DFT results

Within EV93, In2NiGeO6 (space group R3) is found to have a max. atomic spin moment ms of 1.610 μB. Within HSE06, Fe4MoHf (space group F-43m) is found to have an electronic density of states near the Fermi level (within about 0.4 eV) of 0.404 states/eV per atom, a spin polarization near the Fermi level of 55.15 % and a max. atomic spin moment ms of 2.804 μB. A thin film exposing the (001) face of MgBaS2 (thickness: approx. 9 Å, indexing: ordered cell, substitution: Pb for outermost Ba) was studied in r2SCAN, where its CBM depth below vacuum equals 3.60 eV. A sulfur dopant on an oxygen site in FeLa2LiO6 (space group R-3) (16.7% S-doped) was studied in HSE06 (remark: not the ground state), where its computed maximum bandgap in the neighbourhood of the Fermi energy equals 0.938 eV, its computed energy gap between occupied and unoccupied states equals 0.938 eV, its net magnetic moment of the simulation cell (spin only) equals 3 μB and its max. atomic spin moment ms equals 3.048 μB. Sc2GeSe (space group P4/mmm) was studied in optB88-vdW, where its average volume per atom equals 20.7 Å³/atom. Sn substituting for Al (next to 2 As and 2 Se) in CuAl3As2Se2 (space group P-4m2) (1 in 12) was studied in r2SCAN, where its lattice parameter along the a axis equals 4.008 angstrom, its lattice parameter c equals 11.31 angstrom, its mean dopant-site bond length (CN = 4) equals 2.691 angstrom and its relative variation of the volume per atom equals 2.197 %. Within r2SCAN, Ni substituting for Zn in orthorhombic ZnSiN2 (space group Pna21) (1 in 8) is found to have a substitution energy E_sub of 1.48 eV. A (10-11) slab of Mg2SrF6 (space group P-31m) (13.6 Å slab) was studied in HSE12, where its IP equals 10.07 eV. A zinc dopant on a copper site (site 3 of 9) in Sn4Cu9AgPd2 (space group Pm) (1 in every 18 substituted) was studied in r2SCAN, where its lattice parameter along the a axis equals 4.817 angstrom, its length of lattice vector b equals 4.381 angstrom, its lattice parameter c equals 11.31 angstrom, its mean dopant-site bond length (CN = 12) equals 2.765 angstrom and its relative variation of the volume per atom equals 0.797 %. Within PBEsol, a (100) slab of Mn2La3N5 (space group Immm) (5.4 Å slab) (remark: not the ground state; doubtful: the cell's symmetry or starting geometry may have kept it from a lower structure) is found to have a film thickness t from the outermost nuclear positions of 3.665 angstrom. A (100) slab of Sn4Rh3 (space group C2/m) (6.3 Å slab) was studied in SCAN+rVV10 (remark: doubtful), where its work function equals 4.33 eV. Ti3S4Te2 (space group C2/m) was studied in r2SCAN+D3(BJ), where its average volume per atom equals 22.9 Å³/atom. A (010) slab of SnAg5 (space group Cmmm) (6.0 Å slab) was studied in vdW-DF2 (remark: doubtful), where its work function equals 4.79 eV. A neutral interstitial oxygen atom in AuSrP (space group I-4m2) (30 atoms per supercell, pure elements as reference) was studied in HSE06 (remark: doubtful: it includes the strain energy of another functional's geometry), where its formation enthalpy equals -2.59 eV. A (001) film of ScNbGe (about 7 Å thick (on the ordered crystal's own axes), with Sb for the outermost Sc) was studied in HSE06 (remark: doubtful), where its work function equals 3.90 eV. A (100) slab of Hf5C4N (space group C2/m) (18.7 Å slab) was studied in PBEsol, where its surface energy equals 4.33 J/m^2. Within PET-OMat-S (machine-learned potential), an antimony dopant on a silicon site (site 3 of 5) in Ni3CoVSi7 (space group Amm2) (1 in every 14 substituted) is found to have a substitution energy E_sub of 1.52 eV. A (0001) slab of Mo4Ti (space group R-3m) (18.1 Å slab) was studied in r2SCAN, where its electronic density of states near the Fermi level (within about 0.2 eV) equals 0.611 states/eV per atom. The (001) surface of Al2V2O7 (space group C2/c) (14.5 Å film) was studied in MGGAC, where its magnetization M equals 0.18 Bohr magnetons per atom. Within MS1, a scandium dopant on a tellurium site (site 1 of 3) in α-As2Te3 (space group C2/m) (1 in every 18 substituted) (remark: doubtful: it includes the strain energy of another functional's geometry) is found to have a substitution energy E_sub of -0.75 eV. A nitrogen dopant on a sulfur site (site 6 of 10) in Sn2Ti2ZrS10 (space group P3m1) (1 in every 30 substituted) was studied in DD-r2SCANH, where its computed maximum bandgap in the neighbourhood of the Fermi energy equals 1.124 eV, its computed energy gap between occupied and unoccupied states equals 1.124 eV, its net magnetic moment of the simulation cell (spin only) equals 1 μB and its max. atomic spin moment ms equals 0.764 μB. A (001) slab of Si (space group P2_1/m) (H-passivated thin film, t = 15.7 Å) was studied in r2SCAN, where its CBM depth below vacuum equals 3.84 eV. Within r2SCAN, the (001) surface of ScZrGe (space group P4/nmm) (22.5 Å film) is found to have an electronic density of states near the Fermi level (within about 0.2 eV) of 0.583 states/eV per atom. Within rVV10, a sheet of LaI3 (space group Cmcm) (1 layer) is found to have an IP of 6.08 eV.